Calculated properties

bare Si(001)-2×1, band of the scissor of AsH2 bonded to Ge (one mode per cell) at the reacting site after the step AsH3(g) → AsH2* + H* (at neighbouring atoms of two dimers in one row (bare Ge and bare Ge)), 2.4 nm² supercell | rev-vdW-DF2 (remark: the product may have lower forms) | harmonic vibrational wavenumber ν̃: 942 cm⁻¹